Calculated properties

compound  symmetry  method  shear modulus [GPa]  Young modulus [GPa]  Poisson's coefficient ν  density [g/cm^3]  bulk modulus [GPa]  universal anisotropy index A^U
tetragonal intermetallic Sr2AuIn7  No. 99  r2SCAN  17.8  47.5  0.34  7.07  47.8  0.30
orthorhombic intermetallic Ca4PdZn3  No. 25  r2SCAN  17.7  45.9  0.30  3.78  37.3  0.58
Cd2Sn2Sb3P  C2  r2SCAN+rVV10  22.0  57.5  0.31  5.60  49.2  0.68
orthorhombic zirconium tin telluride ZrSnTe4  No. 36  r2SCAN+rVV10  16.9  41.5  0.23  6.23  23.1  0.97
Ni5PtAl6  Cmmm  r2SCAN  75.7  199  0.32  7.36  181  2.2
monoclinic tungsten nickel phosphide WNi4P16  No. 15  r2SCAN  90.4  223  0.23  4.99  139  0.08
tetragonal intermetallic Zr2MoIn  No. 123  r2SCAN  47.7  127  0.33  7.98  121  0.19
tetragonal intermetallic TiCu3Zn4  No. 123  r2SCAN  51.4  135  0.32  7.83  123  2.8